α-cristobalite SiO2(101) surface with 4.9 single silanol groups per nm², C atom (in a molecule with no bond to the surface; bonded to H, 2 C and Co; one of 5 alike) of intact adsorbed CoCp(CO)2, coverage 0.61 per nm² / r2SCAN ΔSCF on r2SCAN+rVV10 geometries (remark: its lab check passed, but had no case like this) / core-level C 1s binding energy (from the vacuum level of the adsorbate-free surface, calibrated to one measured line): 290.95 eV